Computed values

When CaCrBr₆ (space group R-3) is calculated with r2SCAN+rVV10, the volume is 27.9 Å³/atom.

We ran r2SCAN on Al₂Ti₂O₇ (space group C2/c) and found that its volume is 11.8 Å³/atom.

We ran r2SCAN on Mn3Pt7 (space group C2/m) (-1% uniaxial strain along [010]) and found that its volume is 15.0 Å³/atom.

We ran SevenNet-0 (machine-learned potential) on Sc3Ga (space group Pm-3m) and found that its volume is 21.3 Å³/atom.